Simulation summary

Calculations on ordered InP0.2Sb0.8 (No. 160) with TPSS (remark: doubtful) yield a density of states N(E) averaged over approximately EF ± 0.2 eV of 0.042 states/eV per atom. Calculations on Ag2HfMoF12 (No. 65) (at 6 GPa) with rev-vdW-DF2 (remark: doubtful) yield a volume per atom of 13.2 Å³ per atom. Calculations on Ta3VN4O4 (No. 8) with SevenNet-l3i5+D3(BJ) (machine-learned potential) yield a volume per atom of 13.3 Å³ per atom. Calculations on a 2D sheet of ordered AlTe0.5Se0.5 with r2SCAN+D3(BJ) (remark: doubtful) yield a VBM depth below vacuum of 5.56 eV. Calculations on rock salt LaAs (No. 225) (-3.6% biaxial strain in the (001) plane, other dimensions held) with DFT-PBE (remark: doubtful) yield a density of states N(E) averaged over approximately EF ± 0.2 eV of 0.119 states/eV per atom. With DFT-PBEsol, we obtain for BaCaF2Cl2 (No. 160) a calculated direct band gap of 5.648 eV. Calculations on InGaAlP3 (No. 156) with RPBE yield a harmonic average of the effective mass of holes over crystal directions of 0.252 m₀, a modulus of rigidity (Hill average) of 40.29 GPa, an isotropic Young's modulus in the Voigt–Reuss–Hill (VRH) scheme of 100.7 GPa, a c11 of 126.1 GPa and a c12 of 39.22 GPa. With optB86b-vdW, we obtain for TaCrN2 (No. 123) (+4.5% biaxial strain in the (001) plane) a volume per atom of 10.6 Å³ per atom.